YbCuSb in P63/mmc, substitutional Pd impurity at the Cu site, 1 of 8 replaced / HSE06 hybrid DFT (remark: doubtful: it includes the strain energy of another functional's geometry) / substitutional energy -0.83 eV